Computed values

DFT-HSE06 gives LiCu3Ge2O6 (space group #12) a net magnetic moment μ of 0.0 μB per atom.
DFT-r2SCAN predicts that La2OTe2 (space group #59) has a net magnetic moment μ of 0.0 μB per atom.
r²SCAN+rVV10 predicts that Mg3In2Cl8 (space group #186) has a net magnetic moment μ of 0.0 μB per atom.
r²SCAN+rVV10 gives Ba6Hf3O10(O2)2 (space group #15) a net magnetic moment μ of 0.0 μB per atom.
DFT-r2SCAN gives Ba2Sr2NiFeMo2O12 (space group R-3m) a net magnetic moment μ of 0.1 μB per atom.
DFT-r2SCAN gives SrCu2SiS4 (space group P3121) a net magnetic moment μ of 0.0 μB per atom.
r²SCAN+rVV10 gives CsTi4W6In4 (space group #123) a net magnetic moment μ of 0.0 μB per atom.
DFT-r2SCAN predicts that Hf2GaAl (space group #123) has a net magnetic moment μ of 0.0 μB per atom.
DFT-r2SCAN gives Cs2Ca2HfNb2O10 (space group P21/c) a net magnetic moment μ of 0.0 μB per atom.
DFT-r2SCAN predicts that Pb2Si23O47(O2) (space group P1) has a net magnetic moment μ of 0.0 μB per atom.
DFT-r2SCAN predicts that Hf2Zr4Pb2SnC4 (space group P3m1) has a net magnetic moment μ of 0.0 μB per atom.
r²SCAN+rVV10 gives Na2O2 (space group P-62m) a net magnetic moment μ of 0.0 μB per atom.
DFT-r2SCAN predicts that NaTaNb12O33 (space group #38) has a net magnetic moment μ of 0.0 μB per atom.
DFT-r2SCAN predicts that Na3Nb3MoO12 (space group #148) has a net magnetic moment μ of 0.0 μB per atom.
DFT-r2SCAN predicts that K9BaO(CN2)4F (space group #3) has a net magnetic moment μ of 0.0 μB per atom.
r²SCAN+rVV10 gives HgP6ON10 (space group #12) a net magnetic moment μ of 0.0 μB per atom.
DFT-r2SCAN predicts that Hf3Os2GaBi (space group I4/mmm) has a net magnetic moment μ of 0.0 μB per atom.
r²SCAN+rVV10 gives Mg9Zn2O10(OH)F (space group P21/m) a net magnetic moment μ of 0.0 μB per atom.
DFT-HSE06 gives WCS (space group #186) a net magnetic moment μ of 0.0 μB per atom.
DFT-HSE06 predicts that La24V7O45(BO3) (space group #6) (remark: the magnetic order is undecided) has a net magnetic moment μ of 0.2 μB per atom.
DFT-r2SCAN gives LiAlSi2As4 (space group #31) a net magnetic moment μ of 0.0 μB per atom.
DFT-HSE06 gives Ca3MnN3 (space group P63/m) a net magnetic moment μ of 0.0 μB per atom.
DFT-r2SCAN predicts that GaAlSeS (space group #160) has a net magnetic moment μ of 0.0 μB per atom.
DFT-PBEsol gives Sc3SiB6 (space group #51) a net magnetic moment μ of 0.0 μB per atom.